We ran HSE06+SOC on Mg$_{2}$Pb in Fm$\bar{3}$m, cubic and found that its S$_{undoped}$(300 K) is -45 μV/K, its S$_{undoped}$(600 K) is -66 μV/K and its S$_{undoped}$(900 K) is -77 μV/K. We ran DFT (r2SCAN) on Ag$_{2}$Mg$_{8}$Pt in C2/m, monoclinic and found that its principal EFG component V$_{zz}$ at the Pt site is -5.96 ×10²¹ V/m² and its asymmetry parameter of the electric field gradient at Pt is 0.85. When cubic PbS (100) deposited on cubic GaAs (110) is calculated with r2SCAN+rVV10 with HSE06 band edges (remark: this method missed its lab check), the valence band step from GaAs to PbS is 0.03 eV and the conduction band step from GaAs to PbS is -0.97 eV. We ran r2SCAN+U on BaNiNpO$_{6}$ in C2, monoclinic and found that its single-axis rms displacement u$_{rms}$ (Ba, 0 K) is 0.040 Å, its single-axis rms displacement u$_{rms}$ (Ni, 0 K) is 0.041 Å, its single-axis rms displacement u$_{rms}$ (Np, 0 K) is 0.028 Å and its single-axis rms displacement u$_{rms}$ (O, 0 K) is 0.062 Å. We ran r2SCAN+SOC on CFe$_{3}$Zn in R$\bar{3}$m, rhombohedral and found that its magnetocrystalline anisotropy coefficient is 1.51 MJ/m³ and its MCA energy is 0.18 meV per magnetic atom. We ran DFT (r2SCAN) on C$_{2}$Hf$_{8}$O in C2/m, monoclinic and found that its elastic stiffness constant C$_{66}$ is 32.6 GPa, its elastic stiffness constant C$_{25}$ is 2.5 GPa and its elastic stiffness constant C$_{35}$ is -4.4 GPa. When S$_{4}$Se$_{2}$TaV$_{2}$ in P3m1, trigonal is calculated with r2SCAN+SOC, the m$_{L}$(Ta) with spins along the c direction is -0.052 μ_B and the orbital moment μ$_{L}$ of Ta for spins parallel to the a axis is -0.002 μ_B. We ran DFT (r2SCAN) on In$_{9}$Ir$_{4}$Sc$_{11}$ in Cmmm, orthorhombic and found that its principal EFG component V$_{zz}$ at the Ir site is 27.1 ×10²¹ V/m², its asymmetry parameter of the electric field gradient at Ir is 0.80, its magnitude of C$_{Q}$(Ir) is 535 MHz and its frequency of the uppermost Ir NQR line is 294 MHz. We ran HSE06+SOC on Al$_{2}$Mg$_{2}$Se$_{5}$ in P$\bar{3}$m1, trigonal and found that its intrinsic thermopower at 900 K with a scattering rate proportional to the density of states is -1089 μV/K. We ran r2SCAN+SOC on Zr2FeAu in P4/mmm and found that its m$_{L}$(Zr) with spins along the c direction is -0.010 μ_B and its orbital moment μ$_{L}$ of Zr for spins parallel to the a axis is -0.021 μ_B. When Mn$_{3}$O$_{10}$Zn in P$\bar{1}$, triclinic is calculated with r2SCAN+U+rVV10, the hole effective mass at 7° from the b axis is 46 m0. We ran hybrid DFT (HSE06) on a Fe-on-Ga substitution in CuAu-I ordered As$_{2}$GaIn and found that its acceptor level (0/−) above E$_{v}$ is 0.27 eV and its acceptor level (0/−) below E$_{c}$ is 0.44 eV.